Formula & Case & Functional & Remark & Result \\
\hline
non-centrosymmetric orthorhombic HfO$_{2}$ (Pca2_1) with a cation-site La fraction of 12.5%, a compensating O-site vacancy fraction of 3.12% and dopant clustering on adjacent sites & zero external stress, Hf$_{28}$La$_{4}$O$_{62}$ periodic cell, one domain, index 1 for the long axis and 3 for the polar axis, pointing along P relative to fluorite & LDA & not checked against measurements; the polar phase is strongly distorted; functionals disagree widely & piezoelectric stress constant e33 -0.82 C m⁻² \\
wurtzite Al0.75Sc0.25N with Be on 6.25% of the cation sites and compensating vacancies on 2.08% of the N sites & stress-free, one quasi-random Al33Sc12Be3N47 cell, single domain & HSE06 & not checked against measurements & piezoelectric stress constant e33 2.11 C m⁻²; piezoelectric stress constant e31 -0.58 C m⁻²; piezoelectric stress constant e15 -0.24 C m⁻²; e31,f piezoelectric coefficient of a substrate-clamped film -1.63 C m⁻² \\
Zn-Hf co-doped wurtzite AlN with 8.33% Zn and 8.33% Hf on the cation sites & (0001) film, +1% biaxial strain, one Al$_{40}$Zn$_{4}$Hf$_{4}$N$_{48}$ SQS, single-domain & r²SCAN & not checked against measurements & piezoelectric stress constant e33 1.91 C m⁻²; piezoelectric stress constant e31 -0.57 C m⁻²; piezoelectric stress constant e15 -0.22 C m⁻²; e31,f piezoelectric coefficient of a substrate-clamped film -1.29 C m⁻² \\
orthorhombic Pca2_1 HfO$_{2}$:Sc (6.25% of cation sites) with compensating vacancies on 1.56% and additional uncompensated vacancies on 3.12% of the O sites & σ = 0, Hf$_{30}$Sc$_{2}$O$_{61}$ SQS (one configuration), monodomain, direction 1 = longest axis, direction 3 = +P defined from the fluorite structure & PBEsol & not checked against measurements & piezoelectric stress constant e33 -1.46 C m⁻²; piezoelectric stress constant e31 -1.31 C m⁻²; piezoelectric stress constant e32 -1.29 C m⁻²; piezoelectric stress constant e15 -0.20 C m⁻²; piezoelectric stress constant e24 0.62 C m⁻² \\